Relaxed structures from a DFT study of the Mo vacancy on Mo/Si-terminated C11b MoSi2(110)

They can include metastable forms and reference structures, such as a clean host or a free molecule. Learned potentials proposed many of the starting structures, and made any amorphous part.

A slab (Mo59Si120), relaxed in r2SCAN with the first 72 atoms held:
179
Lattice="13.5734 -7.8366 0 13.5308 7.8366 0 0 0 24" pbc="T T F"
Si 11.325 -6.523 6.5
Si 13.553 -5.232 6.5
Mo 6.787 -3.918 6.5
Mo 11.304 -3.918 6.5
Mo 15.821 -3.918 6.5
Si 4.538 -2.604 6.5
Si 9.055 -2.604 6.5
Si 13.572 -2.604 6.5
Si 18.09 -2.604 6.5
Si 6.766 -1.314 6.5
Si 11.284 -1.314 6.5
Si 15.801 -1.314 6.5
Si 20.318 -1.314 6.5
Mo 0 0 6.5
Mo 4.517 0 6.5
Mo 9.035 0 6.5
Mo 13.552 0 6.5
Mo 18.069 0 6.5
Mo 22.587 0 6.5
Si 2.268 1.314 6.5
Si 6.786 1.314 6.5
Si 11.303 1.314 6.5
Si 15.82 1.314 6.5
Si 20.338 1.314 6.5
Si 4.497 2.604 6.5
Si 9.014 2.604 6.5
Si 13.532 2.604 6.5
Si 18.049 2.604 6.5
Si 22.566 2.604 6.5
Mo 6.765 3.918 6.5
Mo 11.283 3.918 6.5
Mo 15.8 3.918 6.5
Si 9.034 5.232 6.5
Si 13.551 5.232 6.5
Si 11.262 6.523 6.5
Si 15.78 6.523 6.5
Mo 12.439 -5.877 8.764
Si 10.19 -4.564 8.764
Si 14.707 -4.564 8.764
Si 7.901 -3.273 8.764
Si 12.418 -3.273 8.764
Si 16.936 -3.273 8.764
Mo 5.652 -1.959 8.764
Mo 10.169 -1.959 8.764
Mo 14.687 -1.959 8.764
Mo 19.204 -1.959 8.764
Si 3.403 -0.645 8.764
Si 7.92 -0.645 8.764
Si 12.438 -0.645 8.764
Si 16.955 -0.645 8.764
Si 21.472 -0.645 8.764
Si 1.114 0.645 8.764
Si 5.632 0.645 8.764
Si 10.149 0.645 8.764
Si 14.666 0.645 8.764
Si 19.184 0.645 8.764
Si 23.701 0.645 8.764
Mo 3.383 1.959 8.764
Mo 7.9 1.959 8.764
Mo 12.417 1.959 8.764
Mo 16.935 1.959 8.764
Mo 21.452 1.959 8.764
Si 5.651 3.273 8.764
Si 10.168 3.273 8.764
Si 14.686 3.273 8.764
Si 19.203 3.273 8.764
Si 7.88 4.564 8.764
Si 12.397 4.564 8.764
Si 16.914 4.564 8.764
Mo 10.148 5.877 8.764
Mo 14.665 5.877 8.764
Si 12.416 7.191 8.764
Si 11.313 -6.52 11.028
Si 13.554 -5.225 11.026
Mo 6.788 -3.916 11.005
Mo 11.307 -3.922 11.023
Mo 15.818 -3.926 11.015
Si 4.53 -2.61 11.038
Si 9.05 -2.602 11.029
Si 13.567 -2.603 11.032
Si 18.082 -2.61 11.032
Si 6.775 -1.308 11.021
Si 11.292 -1.303 11.035
Si 15.807 -1.311 11.039
Si 20.323 -1.314 11.034
Si 24.822 -1.312 11.013
Mo 4.519 0 11.007
Mo 9.036 0.009 11.015
Mo 13.551 0.004 11.023
Mo 18.072 -0.007 11.017
Mo 22.589 0 11.022
Mo 27.093 0.005 11.009
Si 2.272 1.315 11.007
Si 6.778 1.31 11.033
Si 15.814 1.297 11.027
Si 20.329 1.311 11.03
Si 4.504 2.606 11.034
Si 9.02 2.609 11.034
Si 13.531 2.597 11.047
Si 18.057 2.61 11.024
Si 22.57 2.611 11.026
Mo 6.767 3.913 11.017
Mo 11.288 3.926 11.034
Mo 15.788 3.918 11.021
Si 9.024 5.227 11.043
Si 13.546 5.221 11.012
Si 15.793 6.524 11.017
Si 11.311 1.325 11.065
Si 1.14 0.639 13.209
Mo 16.979 1.938 13.221
Si 14.749 3.208 13.248
Mo 14.668 5.9 13.196
Si 12.388 7.172 13.219
Mo 12.439 -5.885 13.303
Si 14.691 -4.564 13.299
Si 10.178 -4.543 13.3
Si 7.892 -3.274 13.302
Si 16.923 -3.288 13.31
Si 21.447 -3.273 13.329
Si 12.41 -3.246 13.307
Mo 5.66 -1.964 13.255
Mo 14.695 -1.974 13.257
Mo 19.206 -1.978 13.264
Mo 10.16 -1.944 13.259
Mo 23.723 -1.944 13.293
Si 3.374 -0.669 13.299
Si 16.956 -0.658 13.34
Si 7.914 -0.644 13.298
Si 12.453 -0.628 13.342
Si 21.475 -0.64 13.319
Si 5.61 0.631 13.315
Si 10.146 0.643 13.294
Si 19.191 0.616 13.316
Si 23.692 0.663 13.313
Mo 3.357 1.943 13.269
Mo 7.89 1.959 13.278
Mo 12.431 1.959 13.326
Mo 21.457 1.959 13.257
Si 19.203 3.248 13.295
Si 5.639 3.262 13.314
Si 10.164 3.272 13.329
Si 12.378 4.605 13.312
Si 16.933 4.553 13.348
Si 14.696 0.625 13.365
Si 13.447 -7.646 15.291
Mo 13.966 4.257 15.317
Mo 15.772 -3.982 15.449
Mo 11.266 -3.852 15.437
Mo 4.434 -0.07 15.435
Mo 9.009 0.004 15.444
Si 15.46 2.129 15.405
Mo 20.285 3.893 15.437
Mo 20.312 -3.919 15.452
Si 18.058 -2.654 15.535
Si 4.647 -2.642 15.526
Si 9.029 -2.576 15.541
Si 6.727 -1.308 15.549
Si 20.295 -1.315 15.525
Mo 18.09 -0.068 15.474
Mo 13.613 -0.004 15.509
Mo 22.617 0.029 15.466
Si 11.236 1.263 15.545
Si 20.346 1.307 15.536
Si 17.998 2.47 15.544
Mo 11.318 3.947 15.487
Si 15.933 5.915 15.493
Si 11.203 -6.343 15.582
Si 13.446 -5.042 15.586
Si 22.602 -2.596 15.601
Si 13.583 -2.534 15.562
Si 15.815 -1.38 15.588
Si 11.262 -1.284 15.552
Si 2.311 1.285 15.578
Si 6.758 1.302 15.562
Si 4.475 2.555 15.559
Si 8.965 2.593 15.579
Si 22.505 2.648 15.555
Si 11.221 6.447 15.638
Si 13.129 2.266 16.496
